| compound | case | theory | remark | ¹¹B Fermi contact term A_iso [MHz] | b(¹¹B) (A∥ = a + 2b) [MHz] |
|---|---|---|---|---|---|
| hexagonal BN | B-N pair (B_{N}–N_{B}), at the measured lattice, charge +1, spin 1/2, about Cs symmetry, nucleus: B with 2 N at 1.38 to 1.41 Å and 1 B at 1.69 Å, 2.41 Å from the atom with the most spin | HSE06 hybrid DFT | in a test radical the isotropic part was over 25% off the all-electron value | -8.43 | -1.81 |